Computed values

When Lu at the La position (LuLa) (next to 2 In, 2 La, 12 Ru and 4 Si) in lanthanum ruthenium indium silicide (La$_2$Ru$_6$InSi$_3$) in Pmm2, orthorhombic (1/4 substitution) is calculated with vdW-DF-C09, the near-Fermi-level density of states (DOS, window half-width ≈ 0.4 eV) is 0.854 states/eV per atom.
When a neutral C vacancy (VC) in rock-salt ZrC in Fm$\bar{3}$m, cubic (32-atom host supercell) is calculated with PBEsol, the near-Fermi-level density of states (DOS, window half-width ≈ 0.4 eV) is 0.226 states/eV per atom.
We ran RPBE on a nanosheet of Nb$_3$VS$_4$Se$_4$ and found that its near-Fermi-level density of states (DOS, window half-width ≈ 0.4 eV) is 0.531 states/eV per atom, its spin polarization ratio near the Fermi energy is 15.42 % and its maximum atom-resolved spin moment is 1.406 μ_B.
We ran GFN1-xTB (tight binding) on Al substituting for Ti in a sheet of ZrTiSe4 (under +0.5% of biaxial strain in its plane, 16.7% Al) and found that its near-Fermi-level density of states (DOS, window half-width ≈ 0.4 eV) is 0.869 states/eV per atom.
When O substituting for H in fluorite-type ScH2 in Fm-3m (12.5% O) is calculated with PBE, the near-Fermi-level density of states (DOS, window half-width ≈ 0.4 eV) is 0.327 states/eV per atom.
When platinum palladium silicide (PtPdSi$_2$) in P4mm, tetragonal is calculated with PBE, the near-Fermi-level density of states (DOS, window half-width ≈ 0.4 eV) is 0.225 states/eV per atom.
We ran SCAN on intermetallic Li$_3$YBi$_2$ in P$\bar{3}$m1, trigonal and found that its near-Fermi-level density of states (DOS, window half-width ≈ 0.4 eV) is 0.073 states/eV per atom.
When a neutral Si interstitial (Si$_\text{i}$) in lithium silicide (Li$_{15}$Si$_4$) in I$\bar{4}$3d, cubic (38-atom host supercell) is calculated with PBE, the near-Fermi-level density of states (DOS, window half-width ≈ 0.4 eV) is 0.161 states/eV per atom.
We ran PBEsol on intermetallic TiMoAl$_6$ in C2/m, monoclinic and found that its near-Fermi-level density of states (DOS, window half-width ≈ 0.4 eV) is 0.314 states/eV per atom.
When rock-salt VC in Fm$\bar{3}$m, cubic is calculated with revTPSS, the near-Fermi-level density of states (DOS, window half-width ≈ 0.4 eV) is 0.537 states/eV per atom.
When Ta$_2$W$_4$C$_5$N in Cm, monoclinic is calculated with PBEsol, the near-Fermi-level density of states (DOS, window half-width ≈ 0.4 eV) is 0.331 states/eV per atom and the ΔH$_{mix}$ relative to TaW$_2$N$_3$ (Amm2) and TaW$_2$C$_3$ (Amm2) is -55.73 meV per atom.
We ran RPBE on ZrTiCSe in R3m and found that its near-Fermi-level density of states (DOS, window half-width ≈ 0.4 eV) is 0.370 states/eV per atom.